- CdTe (F-43m), in uniaxial strain normal to (100), lateral lattice held: r²SCAN longitudinal modulus (at small strain) 52 GPa